Computed values

Formula, Space group, System, Functional, Result
monoclinic NaLiCdO2, "C2/m, #12", (001) in-plane biaxial strain of +1.5%, GGA-PBEsol, ΔE vs. the undeformed cell 2.152 meV atom⁻¹; direction-averaged in-plane stress σip (positive for tension) 1.733 GPa
trigonal HfTiVN3, "P3m1, #156", (0001) in-plane biaxial strain of -0.8%, PET-OMat-S (machine-learned potential), ΔE vs. the undeformed cell 1.492 meV atom⁻¹; direction-averaged in-plane stress σip (positive for tension) -2.924 GPa
rhombohedral Li3NbS3Te, "R3m, #160", (0001) in-plane biaxial strain of -2%, GGA-PBEsol, ΔE vs. the undeformed cell 1.102 meV atom⁻¹; direction-averaged in-plane stress σip (positive for tension) -0.309 GPa
rhombohedral InGaZnO4, "R3m, #160", "-4.5% uniaxial deformation along [11-20], cell otherwise fixed", r2SCAN meta-GGA, ΔE vs. the undeformed cell 21.09 meV atom⁻¹; σ_uniaxial (tensile > 0) -13.34 GPa